When Fe<sub>2</sub>Pt<sub>3</sub> (100) (Fdd2) (film thickness 9.2 Å) is calculated with r2SCAN+rVV10 (remark: doubtful: it includes the strain energy of another functional's geometry), the surface energy is 1.9 J/m².